Calculated properties

Formula	Method	Remark	Energy barrier of the proposed pathway from the isolated adsorbed reactants [eV]
reaction of adsorbed MoBr with adsorbed H to give adsorbed Mo and adsorbed HBr on the (321) surface of molybdenum	RPBE//rev-vdW-DF2	no saddle, and the path may rise further; the top lies below the separated reactants or products	2.00